Computed values

At the r²SCAN level, tetragonal MgCd (P4/mmm, no. 123) (with the lattice vectors of PdCd) shows a ρ_ab (phonon-limited, 300 K) of 3.540 micro-ohm cm, an e-ph resistivity at 300 K (I ∥ c) of 3.373 micro-ohm cm, an electron-phonon coupling constant λ of 0.224 and an electron mean free path at 300 K of 27.73 nm.